C14H12BrNO2 (Pc) was studied in r2SCAN+rVV10 shifted to the HSE06 gap, where its long-wavelength refractive index equals 1.91, its high-frequency dielectric constant ε_∞ equals 3.66, its refractive index at 589 nm equals 2.05, its birefringence Δn at long wavelengths equals 0.161, its birefringence value (Δn) at λ = 589 nm equals 0.165 and its Abbe number V_d equals 5.4.
trigonal Bi2Mg2Ba (P-3m1) was studied in r2SCAN shifted to the HSE06 gap + spin-orbit coupling, where its long-wavelength refractive index equals 3.45, its high-frequency dielectric constant ε_∞ equals 11.9, its refractive index at 589 nm equals 4.05, its birefringence Δn at long wavelengths equals 0.056, its birefringence value (Δn) at λ = 589 nm equals 0.494 and its photon energy at which the direct absorption coefficient reaches 1 μm⁻¹ equals 0.83 eV.
Within r2SCAN+rVV10 shifted to the HSE06 gap, monoclinic GaTlK2Br4 (P2/m) is found to have a long-wavelength refractive index of 1.91, a high-frequency dielectric constant ε_∞ of 3.64, a refractive index at 589 nm of 1.97, a birefringence Δn at long wavelengths of 0.001, a birefringence value (Δn) at λ = 589 nm of 0.001 and an Abbe number V_d of 19.
thortveitite-type cadmium pyroarsenate (C2/m) was studied in r2SCAN shifted to the HSE06 gap, where its long-wavelength refractive index equals 1.80, its high-frequency dielectric constant ε_∞ equals 3.23, its refractive index at 589 nm equals 1.83, its birefringence Δn at long wavelengths equals 0.031, its birefringence value (Δn) at λ = 589 nm equals 0.032 and its Abbe number V_d equals 38.
Within r2SCAN+rVV10 shifted to the HSE06 gap, monoclinic ZrCs4O4 (P2_1/c) is found to have a long-wavelength refractive index of 1.79, a high-frequency dielectric constant ε_∞ of 3.21, a refractive index at 589 nm of 1.82, a birefringence Δn at long wavelengths of 0.012, a birefringence value (Δn) at λ = 589 nm of 0.013 and an Abbe number V_d of 36.
triclinic RuPbF7 (P-1) was studied in r2SCAN+rVV10 shifted to the HSE06 gap, where its long-wavelength refractive index equals 1.89, its high-frequency dielectric constant ε_∞ equals 3.58, its refractive index at 589 nm equals 1.96, its birefringence Δn at long wavelengths equals 0.025, its birefringence value (Δn) at λ = 589 nm equals 0.031 and its Abbe number V_d equals 15.
monoclinic SnMgI4 (C2/m) was studied in r2SCAN+rVV10 shifted to the HSE06 gap, where its long-wavelength refractive index equals 2.37, its high-frequency dielectric constant ε_∞ equals 5.61, its refractive index at 589 nm equals 2.56, its birefringence Δn at long wavelengths equals 0.138, its birefringence value (Δn) at λ = 589 nm equals 0.184 and its Abbe number V_d equals 8.7.
Within r2SCAN+U shifted to the HSE06 gap, monoclinic Fe2P2O7 (ferrous pyrophosphate) (C2/m) is found to have a long-wavelength refractive index of 1.50, a high-frequency dielectric constant ε_∞ of 2.24, a refractive index at 589 nm of 1.51, a birefringence Δn at long wavelengths of 0.031, a birefringence value (Δn) at λ = 589 nm of 0.035 and an Abbe number V_d of 47.